Calculated properties

In2AgLiTe4 (space group I-4); DFT (r2SCAN) (remark: without LO-TO splitting); highest Γ-point phonon frequency 310 cm⁻¹
Al5GaP6 (space group P-4m2), at 3 GPa; DFT (r2SCAN) (remark: without LO-TO splitting); highest Γ-point phonon frequency 506 cm⁻¹